Calculations on the aqueous cleavage of the Si-N bond of Si(OSiH3)2(OH)-NHSiH3 (a cluster model of silicon oxynitride) by OH⁻ (3 further explicit waters, etchant at 1 mol/L, associative path) with ωB97M-V/C-PCM//B3LYP-D4 (remark: this method missed its lab check; ωB97M-V's Si-N barriers are far below those from measured etch rates) yield an overall free-energy barrier ΔG‡ (25 °C, largest climb from the reactants or any earlier minimum) of 43.6 kJ mol⁻¹ and a lg(k/s⁻¹) per bond from Eyring theory at 25 °C and c(etchant) = 1 mol/L of 5.2.
With ωB97M-V/C-PCM//B3LYP-D4, we obtain for Ge–Si oxidation by HO₂⁻(aq) in SiGe modeled as the GeH₂(SiH₃)-SiH₃ cluster (stepwise oxidation mechanism, 2 additional explicit waters, etchant concentration 1 mol/L) (remark: this method missed its lab check; ωB97M-V's barriers for Ge and SiGe are far above those from measured etch rates) an overall free-energy barrier ΔG‡ (25 °C, largest climb from the reactants or any earlier minimum) of 39.6 kJ mol⁻¹ and a lg(k/s⁻¹) per bond from Eyring theory at 25 °C and c(etchant) = 1 mol/L of 5.9.
With DLPNO-CCSD(T)/CBS//B3LYP-D4 plus ωB97M-V/SMD solvation, we obtain for the aqueous cleavage of the Si-N bond of Si(OH)3-NH2 (a cluster model of silicon nitride) by H3PO4 (1 further explicit water, etchant at 1 mol/L, associative path) (remark: this method missed its lab check; ωB97M-V's Si-N barriers are far below those from measured etch rates) an overall free-energy barrier ΔG‡ (25 °C, largest climb from the reactants or any earlier minimum) of 26.5 kJ mol⁻¹ and a lg(k/s⁻¹) per bond from Eyring theory at 25 °C and c(etchant) = 1 mol/L of 8.2.
With LC-ωPBE-D3(BJ)/SMD//B3LYP-D4, we obtain for the reaction Si(OH)₃-OAl(OH)₂(H₂O) + H2O assisted by H₃PO₄ (aqueous Si–O cleavage, Al silicate cluster model) (3 extra explicit H2O, [etchant] = 1 M, associative pathway) (remark: this method missed its lab check; the metal has fewer neighbors than in many solids, so may react far more easily than its film; the metal may hold too few waters; forms with a further bridge, which can be much lower, were left out) an overall free-energy barrier ΔG‡ (25 °C, largest climb from the reactants or any earlier minimum) of 76.3 kJ mol⁻¹ and a lg(k/s⁻¹) per bond from Eyring theory at 25 °C and c(etchant) = 1 mol/L of -0.6.
With PBE0-D3(BJ)/SMD//B3LYP-D4, we obtain for the aqueous cleavage of the B-O bond of B(OH)2-OSi(OH)3 (a cluster model of borosilicate glass) by water (helped by NH4⁺) (3 additional explicit water molecules, 1 M etchant, associative pathway, not the lowest path found) (remark: this method missed its lab check) an overall free-energy barrier ΔG‡ (25 °C, largest climb from the reactants or any earlier minimum) of 63.9 kJ mol⁻¹.
With ωB97M-V/C-PCM//B3LYP-D4, we obtain for the aqueous cleavage of the Zr-O bond of Zr(OH)3-OZr(OH)3 (a cluster model of ZrO2) by HF (3 further explicit waters, etchant at 1 mol/L, a path on which the metal first binds the new group) (remark: this method missed its lab check; the metal has fewer neighbors than in many solids, so may react far more easily than its film; the metal may hold too few waters; ωB97M-V's barriers on metals are below measured ones; forms with a further bridge, which can be much lower, were left out) an overall free-energy barrier ΔG‡ (25 °C, largest climb from the reactants or any earlier minimum) of 66.2 kJ mol⁻¹ and a lg(k/s⁻¹) per bond from Eyring theory at 25 °C and c(etchant) = 1 mol/L of 1.2.
With DLPNO-CCSD(T)/CBS//B3LYP-D4 plus ωB97M-V/SMD solvation, we obtain for the aqueous cleavage of the Al-O bond of Al(OH)2(H2O)-OSi(OH)3 (a cluster model of a silicate of Al) by water (3 further explicit waters, in pure water, hydrolysis) (remark: this method missed its lab check; the metal has fewer neighbors than in many solids, so may react far more easily than its film; the metal may hold too few waters; ωB97M-V's barriers on metals are below measured ones; forms with a further bridge, which can be much lower, were left out) an overall free-energy barrier ΔG‡ (25 °C, largest climb from the reactants or any earlier minimum) of 43.8 kJ mol⁻¹ and a lg(k/s⁻¹) per bond from Eyring theory in pure H2O at 25 °C of 5.1.
With LC-ωPBE-D3(BJ)/SMD//B3LYP-D4, we obtain for F⁻-induced rupture of the Si–Si bond in the model silicon cluster Si(SiH₃)F₂-SiH₃ in water with NH₄⁺ present (with 3 extra water molecules treated explicitly, 1 mol L⁻¹ preassembled etchant, via an associative pathway) (remark: this method missed its lab check) an overall free-energy barrier ΔG‡ (25 °C, largest climb from the reactants or any earlier minimum) of 82.4 kJ mol⁻¹ and a decadic logarithm of the Eyring–Polanyi rate per bond in s⁻¹ at 25 °C with the pre-formed etchant complex at 1 mol dm⁻³ of -1.6.
Calculations on the reaction of F⁻(aq) with the silicon nitride model cage Si₄(NH)₆ that breaks the Si–N bond of SiF-NH at one corner (remaining corners terminated with H) (3 extra explicit H2O, [etchant] = 1 M, associative pathway) with r2SCAN-D4/SMD//B3LYP-D4 (remark: this method missed its lab check; ωB97M-V's Si-N barriers are far below those from measured etch rates) yield an overall free-energy barrier ΔG‡ (25 °C, largest climb from the reactants or any earlier minimum) of 54.4 kJ mol⁻¹ and a lg(k/s⁻¹) per bond from Eyring theory at 25 °C and c(etchant) = 1 mol/L of 3.3.
With ωB97M-V/SMD//B3LYP-D4, we obtain for Ge-H bond oxidation by H₂O₂ in water (SiGe cluster model GeH(SiH₃)₂-H) (3 additional explicit water molecules, 1 M etchant, single-step oxidation) (remark: this method missed its lab check; B3LYP-D4 and ωB97M-V disagree, so the saddle may be misplaced; probably too high, as this functional overestimates saddles with a long O-O bond; ωB97M-V's barriers for Ge and SiGe are far above those from measured etch rates) an overall free-energy barrier ΔG‡ (25 °C, largest climb from the reactants or any earlier minimum) of 163.7 kJ mol⁻¹, a lg(k/s⁻¹) per bond from Eyring theory at 25 °C and c(etchant) = 1 mol/L of -15.9 and a base-10 logarithm of the second-order rate constant per bond in L/(mol·s) from the Eyring equation at 25 °C and infinite dilution of -15.9.
With r2SCAN-D4/SMD//B3LYP-D4, we obtain for HF-mediated Si–N bond breaking with H₃O⁺ participation in the SiF₃-NH₂ cluster model of SiN_x in aqueous media (with 3 extra water molecules treated explicitly, 1 mol L⁻¹ preassembled etchant, via an associative pathway) (remark: this method missed its lab check; ωB97M-V's Si-N barriers are far below those from measured etch rates) an overall free-energy barrier ΔG‡ (25 °C, largest climb from the reactants or any earlier minimum) of 71.6 kJ mol⁻¹ and a decadic logarithm of the Eyring–Polanyi rate per bond in s⁻¹ at 25 °C with the pre-formed etchant complex at 1 mol dm⁻³ of 0.2.
Calculations on HF-promoted aqueous Si–Cl hydrolysis in SiH₂(SiH₃)–Cl (a model cluster for Si after halogen etching) (3 extra explicit H2O, [etchant] = 1 M, associative pathway) with DLPNO-CCSD(T)/CBS//B3LYP-D4 plus ωB97M-V/SMD solvation (remark: this method missed its lab check; rough, as its top isn't a saddle) yield an overall free-energy barrier ΔG‡ (25 °C, largest climb from the reactants or any earlier minimum) of 43.6 kJ mol⁻¹ and a lg(k/s⁻¹) per bond from Eyring theory at 25 °C and c(etchant) = 1 mol/L of 5.2.
With PBE0-D3(BJ)/SMD//B3LYP-D4, we obtain for the aqueous cleavage of the Ge-Ge bond of Ge(GeH3)2(OH)-GeH3 (a cluster model of germanium) by HF (3 further explicit waters, etchant at 1 mol/L, an alternative to the lowest path found, direct path with no adduct) (remark: this method missed its lab check; rough, as a constrained structure stands in for a saddle; ωB97M-V's barriers for Ge and SiGe are far above those from measured etch rates) an overall free-energy barrier ΔG‡ (25 °C, largest climb from the reactants or any earlier minimum) of 139.5 kJ mol⁻¹.
Calculations on the aqueous cleavage of the Si-O bond of Si(OSi(OH)3)2F-OSi(OH)3 (a cluster model of SiO2) by HF (3 further explicit waters, etchant at 1 mol/L, associative path) with r2SCAN-D4/SMD//B3LYP-D4 (remark: this method missed its lab check) yield an overall free-energy barrier ΔG‡ (25 °C, largest climb from the reactants or any earlier minimum) of 47.2 kJ mol⁻¹ and a lg(k/s⁻¹) per bond from Eyring theory at 25 °C and c(etchant) = 1 mol/L of 4.5.
Calculations on H₃O⁺-mediated hydrolysis of the Si–C bond of the SiC or SiCO model cluster Si(CH₂SiH₃)₂F-CH₂SiH₃ in water (3 extra explicit H2O, [etchant] = 1 M, direct route, no adduct) with LC-ωPBE-D3(BJ)/SMD//B3LYP-D4 (remark: this method missed its lab check; probably too high, as the hydronium must stay beside the bond) yield an overall free-energy barrier ΔG‡ (25 °C, largest climb from the reactants or any earlier minimum) of 171.1 kJ mol⁻¹ and a lg(k/s⁻¹) per bond from Eyring theory at 25 °C and c(etchant) = 1 mol/L of -17.2.
With PBE0-D3(BJ)/SMD//B3LYP-D4, we obtain for the aqueous oxidation of the Ge-Si bond of GeH(OH)2-SiH3 (a cluster model of SiGe) by HO2⁻ (3 further explicit waters, etchant at 1 mol/L, multistep oxidation) (remark: this method missed its lab check; ωB97M-V's barriers for Ge and SiGe are far above those from measured etch rates) an overall free-energy barrier ΔG‡ (25 °C, largest climb from the reactants or any earlier minimum) of 25.4 kJ mol⁻¹ and a lg(k/s⁻¹) per bond from Eyring theory at 25 °C and c(etchant) = 1 mol/L of 8.3.
Calculations on the F⁻-assisted hydrolysis of the Si–Si bond in the silicon cluster model Si(SiH₃)₂(OH)-SiH₃ in aqueous solution (3 extra explicit H2O, [etchant] = 1 M, direct route, no adduct) with PBE0-D3(BJ)/SMD//B3LYP-D4 (remark: this method missed its lab check) yield an overall free-energy barrier ΔG‡ (25 °C, largest climb from the reactants or any earlier minimum) of 87.5 kJ mol⁻¹ and a lg(k/s⁻¹) per bond from Eyring theory at 25 °C and c(etchant) = 1 mol/L of -2.5.
With ωB97M-V/SMD//B3LYP-D4, we obtain for the aqueous cleavage of the Si-N bond of Si(OPO(OH)2)(OH)2-NHSiH3 (a cluster model of nitride in phosphoric acid) by OH⁻ (3 extra explicit H2O, [etchant] = 1 M, associative pathway) (remark: this method missed its lab check; ωB97M-V's Si-N barriers are far below those from measured etch rates) an overall free-energy barrier ΔG‡ (25 °C, largest climb from the reactants or any earlier minimum) of 57.6 kJ mol⁻¹ and a lg(k/s⁻¹) per bond from Eyring theory at 25 °C and c(etchant) = 1 mol/L of 2.7.
Calculations on Si(OH)₃–OSi(OH)F₂ + H₃O⁺(aq) (Si–O acid hydrolysis, SiO₂ cluster model) (3 extra explicit H2O, [etchant] = 1 M, associative pathway) with r2SCAN-D4/SMD//B3LYP-D4 (remark: this method missed its lab check; probably too high, as the hydronium must stay beside the bond) yield an overall free-energy barrier ΔG‡ (25 °C, largest climb from the reactants or any earlier minimum) of 82.1 kJ mol⁻¹ and a lg(k/s⁻¹) per bond from Eyring theory at 25 °C and c(etchant) = 1 mol/L of -1.6.
Calculations on the aqueous cleavage of the Si-O bond of Si(CH3)2(OH)-OSiH3 (a cluster model of a low-k organosilicate) by water (3 further explicit waters, in pure water, associative path) with r2SCAN-D4/SMD//B3LYP-D4 (remark: this method missed its lab check) yield an overall free-energy barrier ΔG‡ (25 °C, largest climb from the reactants or any earlier minimum) of 114.7 kJ mol⁻¹ and a lg(k/s⁻¹) per bond from Eyring theory in pure H2O at 25 °C of -7.3.
With ωB97M-V/C-PCM//B3LYP-D4, we obtain for the aqueous cleavage of the Sc-N bond of Sc(OH)2(H2O)-NHSc(OH)2(H2O) (a cluster model of ScN) by H2O2 (keeping its O-O bond) (with 3 extra explicit water molecules and 1 M etchant, route where the new group first attaches to the metal) (remark: this method missed its lab check; the metal has fewer neighbors than in many solids, so may react far more easily than its film; the metal may hold too few waters; ωB97M-V's barriers on metals are below measured ones; forms with a further bridge, which can be much lower, were left out) an overall free-energy barrier ΔG‡ (25 °C, largest climb from the reactants or any earlier minimum) of 66.9 kJ mol⁻¹ and a lg(k/s⁻¹) per bond from Eyring theory at 25 °C and c(etchant) = 1 mol/L of 1.1.
With PBE0-D3(BJ)/SMD//B3LYP-D4, we obtain for the aqueous cleavage of the Si-O bond of Si(CH3)2(OH)-OSiH3 (a cluster model of a low-k organosilicate) by acid hydrolysis with H3O⁺ (3 further explicit waters, etchant at 1 mol/L, an alternative to the lowest path found, direct path with no adduct) (remark: this method missed its lab check; probably too high, as the hydronium must stay beside the bond) an overall free-energy barrier ΔG‡ (25 °C, largest climb from the reactants or any earlier minimum) of 105.2 kJ mol⁻¹.
With ωB97M-V/C-PCM//B3LYP-D4, we obtain for the aqueous cleavage of the Ge-H bond of Ge(SiH3)F2-H (a cluster model of SiGe) by F⁻ (3 further explicit waters, etchant at 1 mol/L, an alternative to the lowest path found, associative path) (remark: this method missed its lab check; rough, as a constrained structure stands in for a saddle; ωB97M-V's barriers for Ge and SiGe are far above those from measured etch rates) an overall free-energy barrier ΔG‡ (25 °C, largest climb from the reactants or any earlier minimum) of 140.1 kJ mol⁻¹.
With LC-ωPBE-D3(BJ)/SMD//B3LYP-D4, we obtain for Si–C bond cleavage in the SiC or SiCO cluster model Si(CH₂SiH₃)F₂-CH₂SiH₃ by HF in aqueous solution (3 extra explicit H2O, [etchant] = 1 M, associative pathway) (remark: this method missed its lab check) an overall free-energy barrier ΔG‡ (25 °C, largest climb from the reactants or any earlier minimum) of 158.2 kJ mol⁻¹ and a lg(k/s⁻¹) per bond from Eyring theory at 25 °C and c(etchant) = 1 mol/L of -14.9.